Calculated properties

Within ωB97X-D3(BJ), gaseous SbCl2(OtBu)⁺ (doublet, cation of: (tert-butoxo)dichloroantimony) (remark: the ion is at best metastable) is found to have a shortest Sb-Cl distance (center to ligand) of 2.269 Å, a longest Sb-Cl distance (center to ligand) of 2.292 Å, a Sb-O distance of 2.109 Å, a Cl-Sb-Cl angle of 98 degrees, a smallest Cl-Sb-O angle of 90 degrees and a largest Cl-Sb-O angle of 95 degrees.